DFT results

Calculations on ScIn3S6 (R-3) with vdW-DF-cx (remark: doubtful: it includes the strain energy of another functional's geometry) yield a ΔE_f of -1.13 eV per atom.